DFT results

Within DFT (PBEsol), the band of the antisymmetric deformation of CH3 bonded to Hf (mixed with the bend of CH bonded to two C and Hf; 2 modes per cell) at the reacting site after the step O-H* + Hf(MeCp)2Me(OMe) → O-Hf(MeCp)Me(OMe)* + MeCpH on α-cristobalite SiO2(101) with 4.9 single silanols per nm² (1.6 nm² cell) (remark: not checked against measurements; the product may have lower forms; rough, from few k-points) is found to have an infrared intensity (per cell, summed over both in-plane directions) of 6.7 km/mol.